Compound & Space group & System & Functional & Electron effective mass [m₀] \\
\hline
CaO3Ti & P4mm, tetragonal & - & PBE+SOC & 0.61 \\
Al4S2SeTe & P3m1, trigonal & - & LAK & 0.83 \\
wurtzite AlP & - & -3.6% biaxial strain in the (11-20) plane & LAK & 0.34 \\
AlAs3Sr3 & Cmce, orthorhombic & -1.5% uniaxial strain along [100] & PBE & 0.51 \\
AlLa2O6Y & P4/mmm, tetragonal & - & PBE & 0.82 \\
Al2BiLaO6 & Imm2, orthorhombic & - & PBE & 0.38 \\
ordered SnS0.5Se1.5 & P-3m1, trigonal & +1% biaxial strain in the (0001) plane & LDA & 0.32 \\
Ag3PO4 & C2/c & +2% biaxial strain in the (010) plane & PBE & 0.59 \\